DFT results

1. LaMgAg2In2 in P-3m1: r2SCAN meta-GGA modulus of elasticity in shear 24.0 GPa, elastic modulus 64.0 GPa, Poisson's ratio ν 0.33, ρ 7.06 g cm⁻³, bulk modulus 61.6 GPa, elastic anisotropy (universal index) 0.75
2. GdBi2O4I in P4/mmm: r2SCAN meta-GGA modulus of elasticity in shear 39.8 GPa, elastic modulus 101 GPa, Poisson's ratio ν 0.26, ρ 8.46 g cm⁻³, bulk modulus 64.6 GPa, elastic anisotropy (universal index) 1.2
3. Zn₇AuBa₂ in P4̄m2: r2SCAN meta-GGA modulus of elasticity in shear 9.4 GPa, elastic modulus 26.3 GPa, Poisson's ratio ν 0.41, ρ 6.98 g cm⁻³, bulk modulus 45.4 GPa, elastic anisotropy (universal index) 7.6
4. Rh₆La₂Sb in C2/m: r2SCAN meta-GGA modulus of elasticity in shear 46.8 GPa, elastic modulus 127 GPa, Poisson's ratio ν 0.35, ρ 9.91 g cm⁻³, bulk modulus 143 GPa, elastic anisotropy (universal index) 0.52
5. CrGaNiO₄ in P4₁22: r2SCAN+U modulus of elasticity in shear 89.8 GPa, elastic modulus 236 GPa, Poisson's ratio ν 0.32, ρ 5.74 g cm⁻³, bulk modulus 214 GPa, elastic anisotropy (universal index) 0.12
6. PdRhLa₂P₂ in P6̄m2: r2SCAN meta-GGA modulus of elasticity in shear 42.0 GPa, elastic modulus 112 GPa, Poisson's ratio ν 0.34, ρ 7.27 g cm⁻³, bulk modulus 113 GPa, elastic anisotropy (universal index) 0.33
7. ScMgAu2 in P4/mmm: r2SCAN meta-GGA modulus of elasticity in shear 36.8 GPa, elastic modulus 98.0 GPa, Poisson's ratio ν 0.33, ρ 10.4 g cm⁻³, bulk modulus 96.1 GPa, elastic anisotropy (universal index) 1.0
8. ordered Hf₁.₅Ti₀.₅Ru in P4/mmm: r2SCAN meta-GGA modulus of elasticity in shear 81.3 GPa, elastic modulus 208 GPa, Poisson's ratio ν 0.28, ρ 12.2 g cm⁻³, bulk modulus 154 GPa, elastic anisotropy (universal index) 0.27